(101) face of α-cristobalite SiO2 carrying 4.9 NH2 per nm², etch step (*O)SiF3 + H2O(g) → *OH + SiF3(OH)(g) (H2O breaking the last Si-O back bond; once the site has reacted with 2 HF), simulation cell of 1.63 nm²
functional: HSE06-D3(BJ)//r²SCAN+rVV10 with a ωB97M-V cluster correction
remark: r2SCAN+rVV10 missed its lab check on barriers; the surface is metastable, as it has a lower form
activation barrier (from the adsorbed state): 1.37 eV
transition-state energy (relative to the separated reactants): 0.82 eV
reverse barrier (from the adsorbed products): 1.09 eV
overall barrier (largest rise from any state to a later one, desorption included): 1.37 eV

slab of Ge(111) whose top-layer atoms are each capped with one H, etch step (*Ge)Ge(OH)3 + H2O(g) + NH3(g) → *GeH + Ge(OH)4(g) + NH3(g) (H2O breaking the last Ge-Ge back bond, with NH3 as the proton's relay; once the site has reacted with 2 H2O), simulation cell of 1.25 nm²
functional: HSE06-D3(BJ)//r²SCAN+rVV10
remark: r2SCAN+rVV10 missed its lab check on barriers
activation barrier (from the adsorbed state): 1.06 eV
transition-state energy (relative to the separated reactants): 0.08 eV
overall barrier (largest rise from any state to a later one, desorption included): 1.06 eV

OH/Si(111) at 1 ML coverage (one OH on every topmost Si), etch step (*Si)3Si(OH) + H2O(g) + H2O(g) → (*Si)2Si(OH)2 + *SiH + H2O(g) (H2O breaking the Si-Si back bond, with a second H2O as the proton's relay), simulation cell of 1.15 nm²
functional: HSE06-D3(BJ)//r²SCAN+rVV10 with a CCSD(T) cluster correction
remark: r2SCAN+rVV10 missed its lab check on barriers; a barrierless path may exist; a higher saddle may lie on the way; the saddle covers only a later part of the step
activation barrier (from the adsorbed state): 2.87 eV
transition-state energy (relative to the separated reactants): 1.28 eV